Computed values

1. Be2SeS (space group Cmmm): HSE CBM effective mass 0.44 mₑ
2. tetragonal NaBaOH (space group P4/nmm): r²SCAN CBM effective mass 0.54 mₑ
3. Ga3BP4 (space group R3m): LDA CBM effective mass 0.26 mₑ
4. tetragonal PdZnF$_{4}$ (space group I$\bar{4}$): GGA-PBEsol CBM effective mass 4.16 mₑ
5. monoclinic Sr$_{5}$BaO$_{6}$ (space group C2/m): r²SCAN (remark: doubtful) CBM effective mass 0.52 mₑ
6. rhombohedral BaLi$_{4}$As$_{2}$ (space group R$\bar{3}$m): AM05 CBM effective mass 0.38 mₑ
7. tetragonal Ag$_{2}$AuTlTiS$_{4}$ (space group P$\bar{4}$2m): GGA-PBEsol CBM effective mass 0.94 mₑ
8. tetragonal Ba$_{2}$ZrPbO$_{6}$ (space group I4/m): mBEEF CBM effective mass 0.36 mₑ
9. cubic Cs$_{2}$KIrBr$_{6}$ (space group Fm$\bar{3}$m): GGA-PBEsol CBM effective mass 0.57 mₑ
10. tetragonal Al$_{2}$SnS (space group I$\bar{4}$2d): r²SCAN CBM effective mass 0.33 mₑ
11. tetragonal YScSbAsO$_{8}$ (space group I$\bar{4}$m2): HLE16 CBM effective mass 0.88 mₑ
12. tetragonal K$_{2}$BeGeTe$_{4}$ (space group I$\bar{4}$): rSCAN CBM effective mass 2.93 mₑ
13. trigonal Bi$_{4}$S$_{3}$OCl$_{4}$ (space group P3m1): BEEF-vdW (remark: doubtful) CBM effective mass 0.78 mₑ
14. monoclinic InBiSb$_{2}$Se$_{2}$Te$_{4}$ (space group Pm): r2SCAN+D3(BJ) (remark: doubtful: the gap is so narrow that the bands may be inverted) CBM effective mass 0.23 mₑ
15. orthorhombic K$_{3}$Na$_{6}$AsP$_{2}$ (space group Immm): LDA CBM effective mass 0.11 mₑ
16. CdHg2Zn2S5 (space group R3m): HISS+SOC CBM effective mass 0.16 mₑ
17. tetragonal Mg$_{2}$SnGeP$_{4}$ (space group I$\bar{4}$): r²SCAN (remark: doubtful) CBM effective mass 0.45 mₑ
18. tetragonal Li$_{4}$OI$_{2}$ (space group I4/mmm): AM05 CBM effective mass 0.61 mₑ
19. tetragonal B$_{2}$PN (space group I$\bar{4}$2d): GGA-PBEsol CBM effective mass 0.33 mₑ
20. monoclinic Cu$_{2}$GeO$_{2}$ (space group C2/c): HISS CBM effective mass 0.51 mₑ
21. trigonal CaMg$_{2}$PAs (space group P3m1): WC CBM effective mass 0.38 mₑ
22. rhombohedral MgGeS$_{2}$ (space group R$\bar{3}$m): GGA-PBEsol (remark: doubtful) CBM effective mass 0.29 mₑ
23. Zr2Pt2PbSi (space group R3m): HLE17 CBM effective mass 0.87 mₑ
24. rhombohedral LiIn$_{2}$BiI$_{6}$ (space group R3): r²SCAN (remark: doubtful) CBM effective mass 0.82 mₑ